## InAlSe3 (space group R3m)
r²SCAN+rVV10 results
shear modulus: 19 GPa
Young's modulus: 49 GPa

## Ca2PrAs2Br (space group P-3m1, no. 164)
r²SCAN+rVV10 results
shear modulus: 29 GPa
Young's modulus: 73 GPa

## NbVTe2Cl6O2F8 (space group Pm, no. 6)
r2SCAN results
shear modulus: 8 GPa
Young's modulus: 22 GPa

## BaSm2PtO5 (space group P4/mbm, no. 127)
r2SCAN results
shear modulus: 62 GPa
Young's modulus: 163 GPa